DFT results

ordered Ga0.875Al0.125As (space group No. 216), N interstitial, an ordered alloy by DD-RSH-CAM → N–As nearest-neighbour bond length for charge 0 1.80 Å, N–Al nearest-neighbour bond length for charge -1 1.82 Å